carbon tetrachloride (CCl4) in I-42m was studied in r2SCAN+rVV10, where its net magnetic moment μ equals 0.00 μB/atom.
Within HSE06, calcium chromate (CaCrO4) in I41/amd is found to have a net magnetic moment μ of 0.00 μB/atom.